Computed values

clean (0001) surface of ruthenium, reaction [C6H17N2Si]* + Ru(tmm)(CO)3 → [C6H17N2Si]Ru(tmm)(CO)2* + CO (Ru(tmm)(CO)3 = tricarbonyl(trimethylenemethane)ruthenium) at a full inhibitor layer of bis(dimethylamino)dimethylsilane (bound by SiMe2(NMe2)2 → SiC6H17N2* + ½ H2; 1.9 per nm²), 1.57 nm² cell, gas at 10 Pa | transition-state theory on r2SCAN+rVV10 (remark: not checked against measurements; an unconfirmed saddle; with estimated vibrations) | log10 of the frequency factor for reaction of the adsorbed molecule in s⁻¹ at 250 °C: 12.5 | common logarithm of the forward reaction rate coefficient (per second, from the adsorbed state) at 250 °C: -5.1
amorphous Si3N4 surface with 4.3 NH2 nm⁻² and 4.3 NH nm⁻², reaction Ru(tmm)(CO)3 → Ru(tmm)(CO)2* + CO (Ru(tmm)(CO)3 = tricarbonyl(trimethylenemethane)ruthenium) at a full inhibitor layer of butanoic acid (bound by nPrCOOH + NH2* → C4H7O2* + NH3; 4.3 per nm²), 1.16 nm² cell, gas at 10 Pa | transition-state theory on r2SCAN+rVV10 (remark: not checked against measurements; from a constrained structure, not a true saddle; its edge-sharing tetrahedra may be unusually reactive; one patch of a glass that a learned potential made; the slab has a lower form; with estimated vibrations) | log10 of the frequency factor for reaction of the adsorbed molecule in s⁻¹ at 250 °C: 13.5 | common logarithm of the forward reaction rate coefficient (per second, from the adsorbed state) at 250 °C: -20.4
methylated a-SiO2 (SiOCH model) with 2.8 Si-CH3 and 1.4 OH per nm², reaction RuCpEt(CO)2 → Ru(C5H5)Et(CO)* + CO (RuCpEt(CO)2 = dicarbonyl(cyclopentadienyl)(ethyl)ruthenium) at a full inhibitor layer of acetic acid (bound by AcOH + OH* → C2H3O2* + H2O; 0.7 per nm²), 1.45 nm² cell, gas at 10 Pa | transition-state theory on r2SCAN+rVV10 (remark: not checked against measurements; from a constrained structure, not a true saddle; one patch of a glass that a learned potential made; the slab may have a lower form; with estimated vibrations) | log10 of the frequency factor for reaction of the adsorbed molecule in s⁻¹ at 250 °C: 12.4 | common logarithm of the forward reaction rate coefficient (per second, from the adsorbed state) at 250 °C: -8.8
amorphous Al2O3 with 7.2 OH per nm², reaction ethanedithiol → C2H5S2* + H* (by S-H scission; ethanedithiol = 1,2-ethanedithiol), 1.11 nm² cell, gas at 10 Pa | transition-state theory on r2SCAN+rVV10 (remark: this method missed its lab check on sticking probabilities; one patch of a glass that a learned potential made; the slab has a lower form; with estimated vibrations) | log10 of the frequency factor for reaction of the adsorbed molecule in s⁻¹ at 250 °C: 11.4 | common logarithm of the forward reaction rate coefficient (per second, from the adsorbed state) at 250 °C: 5.2